* α-BaZn2As2 [Pnma], As on Zn's site, site 4c at 0.05 0.25 0.62, in the growth that favours it most: r2SCAN with HSE06 band edges formation energy in the +1 charge state with the Fermi level at the valence band maximum 1.34 eV, formation energy in the 0 charge state with the Fermi level at the valence band maximum 1.61 eV, formation energy in the -1 charge state with the Fermi level at the valence band maximum 1.99 eV
* BiGa2S4 [P4/nnc], V_Ga, 4d site at (0.25, 0.75, 0), at the chemical potential limit giving the lowest defect formation energy: r2SCAN with HSE06 band edges (remark: further charges may be stable) formation energy with the Fermi level at midgap 1.37 eV
* FeSe2 [Pa-3], P on Se's site, in the growth that favours it most: r2SCAN with HSE06 band edges formation energy with the Fermi level at midgap 0.64 eV
* PtSeS [P3m1]: r2SCAN+rVV10 relaxation strain of the exfoliated layer -1.1 %, interlayer d-spacing of the bulk 5.18 Å, shortest interlayer contact 3.38 Å
* KCuS [Pnma], H_i, under the most favorable growth conditions for the defect: r2SCAN+rVV10 with HSE06 band edges formation energy with the Fermi level at midgap 1.53 eV
* Ta3N5 [Cmcm], Co on Ta's site, site 4c at 0 0.2 0.25: r2SCAN with HSE06 band edges (remark: further charges may be stable) zero-phonon transition energy for electron capture by the q = -1 defect 1.29 eV, relaxation energy for electron capture in charge state -1 0.61 eV, mean energy of the phonons coupled to electron capture by a center of charge -1 64 meV, lower bound on the HR factor for electron capture at charge -1 9.4, classical electron capture barrier for charge state -1 0.19 eV, PL band maximum ħω_max for radiative capture of a CBM electron in charge state -1 0.68 eV
* (010)-oriented BiMnVO5 surface [P-1], outermost layer O, subsurface V, from the bulk band edges: r2SCAN+U electron affinity χ 4.89 eV
* hafnium silicate [I41/amd], B_Si–La_Hf pair: r2SCAN meta-GGA (remark: the host may rearrange around B_Si–La_Hf(+1)) (+1/0) donor level above the valence band -0.13 eV
* BaSr3Ti4O12 [P4/mmm], neutral Sr vacancy, site 2g at 0 0 0.25, Sr-rich: r2SCAN meta-GGA E_f (unrelaxed) 10.52 eV
* Na8GeAs4 [Fd-3m], As_i, under the most favorable growth conditions for the defect: r2SCAN with HSE06 band edges formation energy in the +1 charge state with the Fermi level at the valence band maximum 0.55 eV, formation energy in the 0 charge state with the Fermi level at the valence band maximum 1.12 eV, formation energy in the -1 charge state with the Fermi level at the valence band maximum 1.97 eV
* (001)-oriented manganese mononitride surface [Pmmn], outermost layer Mn, subsurface N: r2SCAN meta-GGA Mn surface-atom displacement along the outward normal, referenced to the slab center -0.44 Å
* Ba2GeSe4 [P21/m], (001) surface, ending in Ba over Se, from the bulk band edges: r2SCAN+rVV10 electron affinity χ 2.40 eV
* iron(II) iodide [C2/m]: r2SCAN+U+rVV10 energy per unit area required to peel a layer from the bulk 13.6 meV Å⁻², exfoliation energy per atom 65 meV atom⁻¹, ionization potential (IP) of the isolated layer 6.31 eV
* (001)-oriented CrThS3 surface [Pnma], outermost layer Th, subsurface 2 S, from the bulk band edges: r2SCAN meta-GGA electron affinity χ 3.16 eV
* strontium gallate [P21], Ga_i, under the most favorable growth conditions for the defect: r2SCAN with HSE06 band edges (remark: further charges may be stable) formation energy with the Fermi level at midgap -0.08 eV
* (100)-oriented BaSi2O2N2 surface [Pbcn], outermost layer a half-occupied layer of Ba, subsurface O: r2SCAN meta-GGA surface energy γ 0.73 J/m2
* YIn3S6 [P21/m], Mg_In, 2e position (0.6, 0.25, 0.17), grown under conditions most conducive to this defect: r2SCAN with HSE06 band edges formation energy with the Fermi level at midgap 0.21 eV
* La3Mo4O16F [P-1]: r2SCAN with HSE06 band edges p-type doping limit above the VBM 2.03 eV
* (110)-oriented MgMo2Si2 surface [P4/mbm], outermost layer a half-occupied layer of Mg, subsurface Mo: r2SCAN meta-GGA surface energy γ 2.28 J/m2
* Sc3O [P63/mcm], (11-21) surface, ending in O over Sc and, on the other side, ending in Sc over 2 Sc: r2SCAN meta-GGA mean surface energy γ 1.31 J/m2, isotropic part of the mean tensile surface stress 0.6 N/m
* ordered Mg0.25Zn0.75S [I-42m], F_S, under the most favorable growth conditions for the defect: r2SCAN with HSE06 band edges (remark: further charges may be stable) formation energy with the Fermi level at midgap 1.54 eV
* Mg2SiSe4 [Pnma], interstitial H, in the growth that favours it most: r2SCAN with HSE06 band edges formation energy with the Fermi level at midgap 1.80 eV
* zincblende zinc selenide, sulfur interstitial migration, q=0: RPA+ on HSE06's orbitals (remark: this method missed its lab check) migration energy Em for 3D transport 0.35 eV
* ordered GaSb0.75As0.25 [I-42m], As_Ga: r2SCAN+rVV10 with HSE06 band edges (remark: further charges may be stable) zero-phonon transition energy for electron capture by the q = +1 defect 0.47 eV, relaxation energy for electron capture in charge state +1 0.10 eV, mean energy of the phonons coupled to electron capture by a center of charge +1 20 meV, lower bound on the HR factor for electron capture at charge +1 5.2, classical electron capture barrier for charge state +1 0.32 eV, PL band maximum ħω_max for radiative capture of a CBM electron in charge state +1 0.36 eV
* (110)-oriented Al2MoO6 surface [P42/mnm], outermost layer O (out of 3 O), subsurface 2 O (out of 3 O) and Al4Mo2O6: r2SCAN meta-GGA surface energy γ 0.84 J/m2
* cesium hydroxide [Pnma], S_O: r2SCAN with HSE06 band edges (remark: further charges may be stable) spectral width of the emission at room temperature (e⁻ capture, initial q = +2) 0.94 eV
* Ca4SiN4 [P21/c], Al_Si: r2SCAN with HSE06 band edges (remark: further charges may be stable) zero-phonon transition energy for electron capture by the q = 0 defect 1.74 eV, relaxation energy for electron capture in charge state 0 0.62 eV, mean energy of the phonons coupled to electron capture by a center of charge 0 59 meV, lower bound on the HR factor for electron capture at charge 0 10.5, classical electron capture barrier for charge state 0 0.50 eV, PL band maximum ħω_max for radiative capture of a CBM electron in charge state 0 1.12 eV
* calcium pyrotantalate [C2/m], Cl_O, Wyckoff 8j, x = 0.23, y = 0.16, z = 0.21: r2SCAN with HSE06 band edges number of unpaired spins in charge state +1 0.00, number of unpaired spins in charge state 0 1, number of unpaired spins in charge state -1 0.00
* O3-NaRhO2, O_i, under the most favorable growth conditions for the defect: r2SCAN with HSE06 band edges (remark: further charges may be stable) formation energy with the Fermi level at midgap 2.69 eV
* MgGeF6 [R-3], (01-12) surface, ending in F over 2 F, from the bulk band edges: HSE06 hybrid DFT electron affinity χ 3.64 eV
* (100)-oriented Ti5RhSb2 surface [I4/mcm], outermost layer Ti, subsurface Sb: r2SCAN meta-GGA direction-averaged surface stress (tensile positive) 1.1 N/m
* MgSnP2 [I-42d], Sn on Mg's site: r2SCAN with HSE06 band edges number of unpaired spins in charge state +2 0.00, number of unpaired spins in charge state +1 1, number of unpaired spins in charge state 0 0.00